Computed values

- clean W(110), surface W atom (bonded to 10 W, and to N of the adsorbate; level with the adsorbate-free surface's top heavy atom) beside the adsorbed product of the step aniline → NHPh* + H* (aniline dissociates at a bond to H), coverage 0.88 per nm²: PBEsol ΔSCF on r2SCAN+rVV10 geometries (remark: its lab check passed, but had no case like this; the product may have lower forms) W 4f7/2 core-level binding energy (CLBE, Fermi-level reference, aligned to one measured peak) 31.36 eV, W 4f7/2 binding energy shift relative to the substrate peak -0.03 eV